zinc indium gallium oxide ZnInGaO4 [R3m], As-on-Zn substitution, ordered structure, charge state +1, phonon-carrier scattering neglected, defect concentration 1×10²⁰ cm⁻³, directionally averaged by PBEsol (partly with r2SCAN force constants) + T-matrix and Boltzmann transport (remark: the same calculation in r2SCAN missed its lab check on dopants that give free carriers; the defect's scattering is probably a little low; the real, disordered material conducts heat much less well; rough, as it relaxed to another structure than r2SCAN's; that move may be an artifact of one k-point) => κL at 200 K 20.7 W/(m·K), κL at 400 K 10.8 W/(m·K), κL at 600 K 7.46 W/(m·K)
4H-SiC [P63mc], Au on Si's site, 4H polytype, hexagonal (h) Si site, charge -1, 2 unpaired electrons, no free-carrier scattering, 1e20 defects/cm³, averaged over directions by r2SCAN + T-matrix and Boltzmann transport (remark: this method missed its lab check on dopants that give free carriers; the defect's scattering is probably a little low; leaves out scattering by the defect's spin or reorientation; the force constants are rough; sensitive to a small gap between the defect's levels) => κL at 200 K 105 W/(m·K), κL at 400 K 75.5 W/(m·K), κL at 600 K 59.8 W/(m·K)
bixbyite In2O3 [Ia-3], Se-on-O substitution, with 1 × 10²⁰ cm⁻³ of charge-neutral defects by HSE06 (partly with r2SCAN force constants) + T-matrix and Boltzmann transport (remark: the same calculation in r2SCAN missed its lab check) => κL at 200 K 15.8 W/(m·K), κL at 400 K 7.86 W/(m·K), κL at 600 K 5.55 W/(m·K)
C [Fd-3m], substitutional Ce, with 1 × 10²⁰ cm⁻³ of charge-neutral defects by PBEsol (partly with r2SCAN force constants) + T-matrix and Boltzmann transport (remark: the same calculation in r2SCAN missed its lab check; from a small supercell, whose images affect the defect strongly) => κL at 200 K 411 W/(m·K), κL at 400 K 376 W/(m·K), κL at 600 K 349 W/(m·K)
alpha-Al2O3 [R-3c], Zr-on-Al substitution, direction-averaged, q = +1, n_def = 1e20 cm⁻³, carrier-phonon scattering not included by r2SCAN + T-matrix and Boltzmann transport (remark: this method missed its lab check on dopants that give free carriers; the defect's scattering is probably a little low) => κL at 200 K 46.5 W/(m·K), κL at 400 K 21.4 W/(m·K), κL at 600 K 14.7 W/(m·K)
zinc-blende AlAs, Hf-on-Al substitution, defects of charge +1 at 1 × 10²⁰ cm⁻³, no scattering by free electrons or holes by r2SCAN + T-matrix and Boltzmann transport (remark: this method missed its lab check on dopants that give free carriers; the defect's scattering is probably a little low) => κL at 200 K 36.9 W/(m·K), κL at 400 K 23.1 W/(m·K), κL at 600 K 17.3 W/(m·K)
baddeleyite-type HfO2, Y-on-Hf substitution, direction-averaged, q = -1, n_def = 1e20 cm⁻³, carrier-phonon scattering not included by PBEsol (partly with r2SCAN force constants) + T-matrix and Boltzmann transport (remark: the same calculation in r2SCAN missed its lab check on dopants that give free carriers; the defect's scattering is probably a little low; the host's anharmonic force constants fit less well than usual) => κL at 200 K 19.8 W/(m·K), κL at 400 K 9.10 W/(m·K), κL at 600 K 6.14 W/(m·K)
diamond cubic Si [Fd-3m], substitutional Hf, neutral, Hf relaxed off-center, defect concentration 1 × 10²⁰ cm⁻³ by PBEsol (partly with r2SCAN force constants) + T-matrix and Boltzmann transport (remark: the same calculation in r2SCAN missed its lab check; from a small supercell, whose images affect the defect strongly) => κL at 200 K 50.5 W/(m·K), κL at 400 K 31.3 W/(m·K), κL at 600 K 23.5 W/(m·K)
cubic AsGa, Hf-on-Ga substitution, defects of charge +1 at 1 × 10²⁰ cm⁻³, no scattering by free electrons or holes by r2SCAN + T-matrix and Boltzmann transport (remark: this method missed its lab check on dopants that give free carriers; the defect's scattering is probably a little low) => κL at 200 K 30.1 W/(m·K), κL at 400 K 17.6 W/(m·K), κL at 600 K 12.5 W/(m·K)
rutile O2Sn [P42/mnm], Pt-on-Sn substitution, charge state 0, defect concentration 1×10²⁰ cm⁻³, orientational average by HSE06 (partly with r2SCAN force constants) + T-matrix and Boltzmann transport (remark: the same calculation in r2SCAN missed its lab check) => κL at 200 K 68.1 W/(m·K), κL at 400 K 31.0 W/(m·K), κL at 600 K 20.0 W/(m·K)
zinc-blende GaP [F-43m], Ge on Ga's site, charge +1, no free-carrier scattering, 1e20 defects/cm³ by HSE06 (partly with r2SCAN force constants) + T-matrix and Boltzmann transport (remark: the same calculation in r2SCAN missed its lab check on dopants that give free carriers; the defect's scattering is probably a little low) => κL at 200 K 169 W/(m·K), κL at 400 K 74.0 W/(m·K), κL at 600 K 45.2 W/(m·K)
BN [F-43m], interstitial P, charge +1, no free-carrier scattering, 1e20 defects/cm³ by r2SCAN + T-matrix and Boltzmann transport (remark: this method missed its lab check on dopants that give free carriers; the defect's scattering is probably a little low) => κL at 200 K 371 W/(m·K), κL at 400 K 221 W/(m·K), κL at 600 K 195 W/(m·K)